DFT results

We ran HSE06 on the Mg-Sr-Er compound Mg8Sr3Er in P-4m2, tetragonal (remark: doubtful: it includes the strain energy of another functional's geometry) and found that its energy of mixing from Mg2Sr and Mg2Er in the Fd-3m structure is 67.86 meV/atom.